Computed values

rhombohedral CoPtO$_2$ (R-3m) by DFT-PBE => electronic density of states near the Fermi level (within about 0.2 eV) 1.074 states/eV per atom, Fermi velocity averaged over the Fermi surface 2.143 10⁵ m/s